Computed values

Formula	Space group	Method	Remark	Highest optical phonon frequency at Γ [1/cm]
BaCuIn3	Pm-3m, cubic	SOGGA	without LO-TO splitting	224